Calculated properties

Calculations on ZrB12 [Fm-3m] with PBE0 yield a formation energy of -0.2 eV/atom.